According to DFT (PBEsol), Ba3Sc2S6 (space group I4/mmm, #139) has an incompressibility of 53 GPa.